Calculated properties

Formula & Space group & System & Functional & Remark & Result \\
\hline
Ta$_{2}$PdAuAl$_{2}$ & C2/m & - & HSE03 & - & computed energy band gap 0.00 eV \\
BSi$_{2}$As & I$\bar{4}$2d & -0.75% isotropic strain within the (001) plane & hybrid DFT (HSE06) & - & out-of-plane strain ε$_{⊥}$ for the (001) orientation 0.483 % \\
ordered TiPtSn$_{0.5}$Si$_{0.5}$ & R3m & - & DFT (PBEsol) & - & effective mass of electrons 0.62 mₑ \\
Ti$_{4}$AuAg & Cmmm & - & DFT (r2SCAN) & - & ρ 8.085 g/cm³; mean nearest-neighbour distance 2.822 Å; a-axis lattice constant 4.202 Å; lattice constant b 11.55 Å; unit cell dimension c 4.201 Å; avg. NN distance at the Au site (12 neighbors) 2.905 Å \\
ordered Ga$_{2}$Si$_{0.5}$Ge$_{0.5}$Te & I$\bar{4}$ & - & r²SCAN-L & - & effective mass of electrons 0.06 mₑ \\
In2ZrCl6 & P-3m1 & - & DFT (PBEsol) & - & atomic volume 27.7 A^3/atom \\
Hf$_{5}$Si & R32 & - & rev-vdW-DF2 & - & average DOS within approximately ±0.2 eV of the Fermi level 0.656 states/eV per atom \\
A15 Nb$_{3}$Te & - & - & DFT (r2SCAN) & - & atomic volume 18.3 A^3/atom \\
Cu$_{3}$BiTe$_{4}$ & C2/m & - & DFT (r2SCAN) & - & avg. NN distance at the Cu site (6 neighbors) 2.905 Å \\
Li2Ga2S2TeSe & C2 & - & r²SCAN-L & - & heat of formation -0.99 eV atom⁻¹ \\
CrSi & P213 & - & DFT (LDA) & - & lowest zone-centre optic mode frequency (negative when imaginary) 181.7 cm^-1 \\
MgSc$_{2}$Rh & P4mm & external pressure of 6 GPa & hybrid DFT (HSE06) & without LO-TO splitting & highest Γ-point phonon frequency 327 cm^-1 \\